crystal, symmetry, case, functional, energy relative to the unstrained cell [meV/atom], "mean in-plane stress, positive in tension [GPa]"
Cd1 Pb1 Se1 Te1, R3m, "(10-10) biaxial strain, ε = -2.4%", GGA-PBE, 7.620, -1.689